Formula & Space group & System & Method & Tensile surface stress averaged over directions [N/m] \\
\hline
PbSe2 & I4/mcm & (112) surface, ending in half a plane of Pb2Se2 over Se & r2SCAN+rVV10 & 0.2 \\